cubic CoSb2 in Pa-3 by MACE-MPA-0 (machine-learned potential) → lowest Γ-point phonon frequency excluding acoustic modes (imaginary reported as negative) 66.78 cm⁻¹
rhombohedral MgS2Sr in R-3m, uniaxial [11-20] strain of -1% by LAK → E_strain 0.613 meV/atom, uniaxial stress (tension positive) -0.807 GPa